First-principles data

compound & symmetry & case & theory & total DOS mass m$_d$* at T = 300 K [m_0] & effective density of states (300 K) [×10¹⁹ per cm³] & modeled Seebeck coefficient at a carrier concentration of 1 × 10¹⁸ cm⁻³ and 300 K [uV/K] & highest model-predicted power factor (PF) at 300 K [μW/(cm K²)] & electronic contribution to the dielectric constant & static dielectric constant \\
\hline
4H-SiC & - & holes in the valence band & PBEsol on HSE06 bands+SOC & 2.0 & 6.9 & 550 & 49 & 6.40 & 9.8 \\
Ga$_8$As$_7$P & F$\bar{4}$3m & holes in the valence band & PBEsol on HSE06 bands+SOC & 0.62 & 1.2 & 380 & 23 & 11.0 & 13.0 \\